{"compound": "Y6Te2S", "space_group": "No. 14", "method": "r²SCAN", "largest local moment [Bohr magnetons]": 0.14, "saturation magnetic polarisation J_s [T]": 0.00, "spin polarization ratio at the Fermi energy (absolute value) [%]": 0.00, "energy gain of the FM state over the most stable alternative spin configuration [meV per magnetic atom]": -7}
{"compound": "Pt2Mn", "space_group": "No. 141", "method": "r²SCAN", "largest local moment [Bohr magnetons]": 4.06, "saturation magnetic polarisation J_s [T]": 0.00, "spin polarization ratio at the Fermi energy (absolute value) [%]": 0.00, "energy gain of the FM state over the most stable alternative spin configuration [meV per magnetic atom]": -94}
{"compound": "Fe2HoB2", "space_group": "No. 139", "method": "r²SCAN", "remark": "4f moments left out", "largest local moment [Bohr magnetons]": 1.77, "saturation magnetic polarisation J_s [T]": 0.63, "spin polarization ratio at the Fermi energy (absolute value) [%]": 24, "energy gain of the FM state over the most stable alternative spin configuration [meV per magnetic atom]": 5}
{"compound": "LiFeSi", "space_group": "P21/m", "method": "r²SCAN", "largest local moment [Bohr magnetons]": 2.26, "saturation magnetic polarisation J_s [T]": 0.00, "spin polarization ratio at the Fermi energy (absolute value) [%]": 0.00}
{"compound": "Fe4TaHf", "space_group": "No. 164", "method": "r²SCAN", "largest local moment [Bohr magnetons]": 2.56, "saturation magnetic polarisation J_s [T]": 1.10, "spin polarization ratio at the Fermi energy (absolute value) [%]": 32, "energy gain of the FM state over the most stable alternative spin configuration [meV per magnetic atom]": 88}
{"compound": "CrMnAs2", "space_group": "Pmn21", "method": "OFR2", "largest local moment [Bohr magnetons]": 3.12, "saturation magnetic polarisation J_s [T]": 0.19, "spin polarization ratio at the Fermi energy (absolute value) [%]": 61, "energy gain of the FM state over the most stable alternative spin configuration [meV per magnetic atom]": -35}
{"compound": "Ir2Ba3O9", "space_group": "No. 167", "method": "r²SCAN", "largest local moment [Bohr magnetons]": 0.96, "saturation magnetic polarisation J_s [T]": 0.00, "energy gain of the FM state over the most stable alternative spin configuration [meV per magnetic atom]": -78}
{"compound": "SnFeCu6S8", "space_group": "No. 216", "method": "r²SCAN", "largest local moment [Bohr magnetons]": 3.33, "saturation magnetic polarisation J_s [T]": 0.08, "spin polarization ratio at the Fermi energy (absolute value) [%]": 45, "energy gain of the FM state over the most stable alternative spin configuration [meV per magnetic atom]": 68}
{"compound": "Zn3Cr3O8", "space_group": "R-3m", "method": "r²SCAN+U", "largest local moment [Bohr magnetons]": 2.29}
{"compound": "La2Te", "space_group": "No. 62", "method": "r²SCAN+rVV10", "largest local moment [Bohr magnetons]": 0.22, "saturation magnetic polarisation J_s [T]": 0.00, "spin polarization ratio at the Fermi energy (absolute value) [%]": 0.00, "energy gain of the FM state over the most stable alternative spin configuration [meV per magnetic atom]": -9}
{"compound": "bilayer Ruddlesden-Popper Mo2Sr3O7", "method": "r²SCAN", "largest local moment [Bohr magnetons]": 0.82, "saturation magnetic polarisation J_s [T]": 0.00, "spin polarization ratio at the Fermi energy (absolute value) [%]": 0.00, "energy gain of the FM state over the most stable alternative spin configuration [meV per magnetic atom]": -135}
{"compound": "CrCuCs2S4", "space_group": "No. 70", "method": "r²SCAN", "remark": "the magnetic order is undecided", "largest local moment [Bohr magnetons]": 1.23, "saturation magnetic polarisation J_s [T]": 0.05, "spin polarization ratio at the Fermi energy (absolute value) [%]": 100, "energy gain of the FM state over the most stable alternative spin configuration [meV per magnetic atom]": -1}